Simulation summary

formula	symmetry	system	theory	remark	ΔE_sub [eV]
WSeTe	-	In substituting for W in a sheet, 1 in 12	vdW-DF-cx	doubtful: it includes the strain energy of another functional's geometry	2.6
hexagonal intermetallic LaPt5	P6/mmm, #191	Sr incorporated on the La sublattice (Sr_La), 1/6 substitution	r²SCAN	doubtful: it includes the strain energy of another functional's geometry	1.4
monoclinic Sb2S3	C2/m, #12	Pb incorporated on the Sb sublattice (Pb_Sb) (3-fold site), 1/12 substitution	MACE-MPA-0+D3(BJ) (machine-learned potential)	-	-0.2
tetragonal silver lead tin selenide (Ag2PbSnSe4)	I-4, #82	Si incorporated on the Sn sublattice (Si_Sn), 1/4 substitution	PBE	doubtful: it includes the strain energy of another functional's geometry	-0.2